Calculated properties

[DFT (r2SCAN)] RbCaSb [P4/nmm]: volume = 41.1 Å³/atom
[hybrid DFT (HSE06)] tetragonal AgGaS2: theoretical band gap = 2.29 eV; vs experimental value: band gap 2.76 eV (298 K)
[DFT (r2SCAN)] YPd4Si2 [P42/mnm], (221) surface: surface energy = 1.54 J/m2
[DFT (r2SCAN)] LaRh3B2 [No. 191]: shear modulus = 97 GPa, Young's modulus = 253 GPa
[HSEsol] Ca16AuSi7O32 [Cm]: volume = 13.6 Å³/atom
[the study of a defect (r2SCAN, against HSE06's band edges)] delta′-SrSiO3, nickel interstitial (Ni_{i}): interstitial's formation energy in mid-gap, from its element = 2.76 eV
[DFT (r2SCAN)] Hf6PtAl2 [P-62m]: shear modulus = 71 GPa, Young's modulus = 180 GPa
[r2SCAN+rVV10] ZrHg [No. 123]: energy of formation = -0.28 eV/atom
[DFT (r2SCAN)] LiIr2O6 [P321]: volume = 9.7 Å³/atom
[hybrid DFT (HSE06)] Sc2CS [R-3m]: energy of formation = -1.50 eV/atom
[the study of adsorption in HSE06 (starting from r2SCAN's structures)] La2Pd4Cu3 (001) [No. 12]: adsorption energy of H by HSE06 = -0.62 eV, adsorption energy of CO by HSE06 = -1.032 eV, adsorption energy of H less that of CO by HSE06 = 0.42 eV
[DFT (r2SCAN)] Rh2Si [No. 62]: density = 9.85 g/cm³, energy above competing phases = -34 meV/atom, cohesive energy = 5.91 eV/atom, states at Fermi level = 0.75 per eV per atom; vs experimental value: density 9.899 g/cm³ (PbCl2 type, X-ray density)